Formula & Symmetry & Functional & Density of states within about 0.4 eV of the Fermi level [states/eV per atom] \\
\hline
Ta$_{3}$Nb$_{4}$Ru$_{7}$ & P4mm & DFT (PBEsol) & 0.909 \\